Calculated properties

DFT (r2SCAN) predicts that BiCu2Pd4O8 (space group I4/mmm) has a volume of 14.4 A^3/atom.